DFT results

Calculations on Hf$_{2}$Sb$_{2}$S$_{7}$ (Imm2, no. 44) with r2SCAN+rVV10 shifted to the HSE06 gap yield a zero-frequency electronic refractive index of 2.88, an ε$_{∞}$ of 8.32, a refractive index at 589 nm of 3.34, a static electronic birefringence of 0.541, a birefringence at a wavelength of 589 nm of 0.993 and an absorption threshold for vertical transitions at α = 1 μm⁻¹ of 1.81 eV.

With r2SCAN shifted to the HSE06 gap, we obtain for Sr2CaRhO6 (Fm-3m) a zero-frequency electronic refractive index of 2.69, an ε$_{∞}$ of 7.24, a refractive index at 589 nm of 2.36, an absorption threshold for vertical transitions at α = 1 μm⁻¹ of 1.62 eV, a computed optical absorption onset relative to E$_{g}$ of 0.71 eV and an absorption threshold for vertical transitions at α = 10 μm⁻¹ of 1.81 eV.

Calculations on VP$_{4}$O$_{12}$ (C2/c, no. 15) with r2SCAN+U shifted to the HSE06 gap yield a zero-frequency electronic refractive index of 1.72, an ε$_{∞}$ of 2.96, a refractive index at 589 nm of 1.77, a static electronic birefringence of 0.126, a birefringence at a wavelength of 589 nm of 0.159 and a ν$_{d}$ of 18.

With r2SCAN+rVV10 shifted to the HSE06 gap, we obtain for C4H12AgNS5 (Cc) a zero-frequency electronic refractive index of 1.96, an ε$_{∞}$ of 3.85, a refractive index at 589 nm of 2.05, a static electronic birefringence of 0.162, a birefringence at a wavelength of 589 nm of 0.234 and a ν$_{d}$ of 12.

Calculations on SrLuIO$_{6}$ (P-31c, no. 163) with r2SCAN shifted to the HSE06 gap yield a zero-frequency electronic refractive index of 1.79, an ε$_{∞}$ of 3.20, a refractive index at 589 nm of 1.81, a static electronic birefringence of 0.068, a birefringence at a wavelength of 589 nm of 0.073 and a ν$_{d}$ of 45.

Calculations on Bi$_{25}$FeO$_{40}$ (P23, no. 195) with r2SCAN+U shifted to the HSE06 gap yield a zero-frequency electronic refractive index of 2.33, an ε$_{∞}$ of 5.44, a refractive index at 589 nm of 2.44, an absorption threshold for vertical transitions at α = 1 μm⁻¹ of 2.73 eV, a computed optical absorption onset relative to E$_{g}$ of 0.50 eV and an absorption threshold for vertical transitions at α = 10 μm⁻¹ of 4.27 eV.

Calculations on Tl$_{2}$BrCl (Fm-3m, no. 225) with r2SCAN shifted to the HSE06 gap with spin–orbit coupling yield a zero-frequency electronic refractive index of 2.40, an ε$_{∞}$ of 5.74, a refractive index at 589 nm of 2.60, an absorption threshold for vertical transitions at α = 1 μm⁻¹ of 2.34 eV, a computed optical absorption onset relative to E$_{g}$ of 0.51 eV and an absorption threshold for vertical transitions at α = 10 μm⁻¹ of 3.52 eV.

Calculations on Na$_{3}$WO$_{4}$Cl (P4/nmm, no. 129) with r2SCAN shifted to the HSE06 gap yield a zero-frequency electronic refractive index of 1.69, an ε$_{∞}$ of 2.84, a refractive index at 589 nm of 1.71, a static electronic birefringence of 0.024, a birefringence at a wavelength of 589 nm of 0.025 and a ν$_{d}$ of 42.

With r2SCAN+U shifted to the HSE06 gap, we obtain for Mn$_{7}$F$_{16}$ (R-3, no. 148) a zero-frequency electronic refractive index of 1.87, an ε$_{∞}$ of 3.50, a refractive index at 589 nm of 1.95, a static electronic birefringence of 0.376, a birefringence at a wavelength of 589 nm of 0.880 and an absorption threshold for vertical transitions at α = 1 μm⁻¹ of 1.89 eV.

Calculations on K3V(PO4)2 (P-3m1) with r2SCAN+U shifted to the HSE06 gap yield a zero-frequency electronic refractive index of 1.67, an ε$_{∞}$ of 2.78, a refractive index at 589 nm of 1.69, a static electronic birefringence of 0.018, a birefringence at a wavelength of 589 nm of 0.024 and a ν$_{d}$ of 36.

Calculations on RbTl$_{2}$AlF$_{6}$ (R-3m, no. 166) with r2SCAN shifted to the HSE06 gap yield a zero-frequency electronic refractive index of 1.64, an ε$_{∞}$ of 2.68, a refractive index at 589 nm of 1.66, a static electronic birefringence of 0.011, a birefringence at a wavelength of 589 nm of 0.011 and a ν$_{d}$ of 37.

With r2SCAN shifted to the HSE06 gap, we obtain for Li$_{7}$N$_{2}$Br (Cmmm, no. 65) a zero-frequency electronic refractive index of 2.02, an ε$_{∞}$ of 4.10, a refractive index at 589 nm of 2.15, a static electronic birefringence of 0.033, a birefringence at a wavelength of 589 nm of 0.029 and a ν$_{d}$ of 10.

With r2SCAN shifted to the HSE06 gap with spin–orbit coupling, we obtain for Ag$_{2}$ZnI$_{4}$ (Pmn2$_{1}$, no. 31) a zero-frequency electronic refractive index of 2.13, an ε$_{∞}$ of 4.55, a refractive index at 589 nm of 2.23, a static electronic birefringence of 0.034, a birefringence at a wavelength of 589 nm of 0.041 and a ν$_{d}$ of 15.

Calculations on C$_{20}$H$_{14}$Cl$_{2}$N$_{2}$ (P-1, no. 2) with r2SCAN+rVV10 shifted to the HSE06 gap yield a zero-frequency electronic refractive index of 1.83, an ε$_{∞}$ of 3.34, a refractive index at 589 nm of 1.88, a static electronic birefringence of 0.154, a birefringence at a wavelength of 589 nm of 0.179 and a ν$_{d}$ of 20.

Calculations on Sr$_{4}$CeTh$_{3}$P$_{8}$ (R-3m, no. 166) with r2SCAN+rVV10 shifted to the HSE06 gap yield a zero-frequency electronic refractive index of 3.43, an ε$_{∞}$ of 11.8, a refractive index at 589 nm of 3.19, a static electronic birefringence of 0.326, a birefringence at a wavelength of 589 nm of 0.166 and an absorption threshold for vertical transitions at α = 1 μm⁻¹ of 1.12 eV.

With r2SCAN shifted to the HSE06 gap, we obtain for Tl$_{2}$BaCeF$_{8}$ (Pmmm, no. 47) a zero-frequency electronic refractive index of 1.77, an ε$_{∞}$ of 3.15, a refractive index at 589 nm of 1.93, a static electronic birefringence of 0.055, a birefringence at a wavelength of 589 nm of 0.147 and an absorption threshold for vertical transitions at α = 1 μm⁻¹ of 2.30 eV.